| compound | symmetry | system | theory | remark | result |
|---|---|---|---|---|---|
| K$_{3}$NaCl$_{8}$F$_{4}$ | I4/mmm | - | LAK | doubtful: it includes the strain energy of another functional's geometry | heat of formation -1.58 eV/atom |
| SiBi4Te7 | P-3m1 | +1.5% biaxial strain in the (0001) plane, other dimensions held | GFN1-xTB (tight binding) | - | ΔE vs. the undeformed cell 4.931 meV atom⁻¹; mean in-plane normal stress in the tension-positive convention 1.755 GPa |